{"compound": "bare Mo(110)", "system": "reaction Mo(CO)6 → Mo(CO)5* + CO* at a full inhibitor layer of pyridine (bound by pyridine → C5H4N* + ½ H2; 4.6 per nm²), less one molecule per cell,, 1.54 nm² cell, gas at 10 Pa", "method": "transition-state theory on optB88-vdW//r²SCAN+rVV10", "remark": "not checked against measurements; from a constrained structure, not a true saddle; the rate leaves out the wait in a deeper state, so may be far too fast; the top may be a constrained point on the way into the layer; with estimated vibrations", "Arrhenius activation energy referenced to the adsorbed state at 250 °C [eV]": 0.19, "decadic logarithm of the rate coefficient in s⁻¹ for reaction out of the adsorbed state at 250 °C": 7.5, "log kb (base 10, backward reaction, s⁻¹) at 250 °C": -3.5, "base-10 logarithm of the reactive sticking coefficient, 250 °C": -4.4}
{"compound": "amorphous SiO2 surface with an OH density of 4.1 nm⁻²", "system": "reaction Si(OH)(OtBu)3 → C12H27O4Si* + H* (by O-H scission; Si(OH)(OtBu)3 = tris(tert-butoxy)(hydroxy)silane) at a full inhibitor layer of (dimethylamino)trimethylsilane (bound by SiMe3(NMe2) + H* → SiC3H9* + C2H7N; 2.8 per nm²), less one molecule per cell,, 1.45 nm² cell, gas at 10 Pa", "method": "transition-state theory on ωB97M-V//r²SCAN+rVV10", "remark": "not checked against measurements; one patch of a glass that a learned potential made; the slab has a lower form; with estimated vibrations", "decadic logarithm of the rate coefficient in s⁻¹ for reaction out of the adsorbed state at 250 °C": -3.1}